DFT results

DFT-r2SCAN run on CoLaSr (Cmcm), (001)-oriented surface, 3.9 Å thick film finished: work function Φ = 2.33 eV
DFT-PBEsol run on Br3ClCs2Hg (Immm), (100)-oriented surface, 10.9 Å thick film finished: surface energy σ = 0.13 J m-2
r²SCAN+D3(BJ)-ATM run on AlGa3N3P (Pm) finished: calculated widest band gap in the vicinity of the Fermi level = 0.273 eV, calculated gap between the highest occupied and lowest unoccupied levels = 0.273 eV
DFT-PBEsol run on CuSbYb (P63mc), (11-20)-oriented surface, 6.7 Å thick film finished: mean nearest-neighbour distance = 2.750 Å, film thickness measured between the outermost atomic centers = 4.771 Å, shortest interatomic contact = 2.614 Å
DFT-r2SCAN run on TiNiSi-type CoMnSi finished: E_f = -0.49 eV atom⁻¹
DFT-r2SCAN run on AlCu3La2Pd3 (P1) finished: DOS within ~0.4 eV of EF = 0.455 states/eV per atom
DFT-r2SCAN run on B2Ba2MgO6 (R-3m), silicon atom occupying a boron lattice site, 12.5% Si doping finished: net μ_spin per cell = 1 Bohr magnetons, largest on-site spin moment = 0.184 Bohr magnetons
DFT-r2SCAN run on ordered AlAs0.8Sb0.2 (Cm), neutral missing antimony atom, 50 atoms per supercell, pure elements as reference finished: defect formation enthalpy ΔHf = 3.20 eV
revTPSS run on As2Ga6PSb3 (P1), neutral missing gallium atom (site 6 of 6), 24 atoms per supercell, pure elements as reference (remark: doubtful: it includes the strain energy of another functional's geometry) finished: defect formation enthalpy ΔHf = 2.14 eV
DFT-r2SCAN run on MgO7Zn6 (R3), neutral missing oxygen atom (site 2 of 3), 28 atoms per supercell, pure elements as reference finished: defect formation enthalpy ΔHf = 4.56 eV
BEEF-vdW run on Hf2AsP (R3m), Zr substituting for Hf (site 2 of 2), 1 in 26 (remark: doubtful: it includes the strain energy of another functional's geometry) finished: substitutional energy = -0.33 eV
DFT-HSE06 run on Bi2Pd6SbSr3 (P-3m1), neutral missing palladium atom, 36-atom host supercell finished: DOS within ~0.4 eV of EF = 0.268 states/eV per atom